crystal, space group, method, result
tetragonal Ni5V4, I4/mmm, PET-OMat-S (machine-learned potential), bulk elastic modulus 197 GPa
tetragonal Al4Fe5W, P4/mmm, PET-OMat-S (machine-learned potential), E_form -0.3 eV atom⁻¹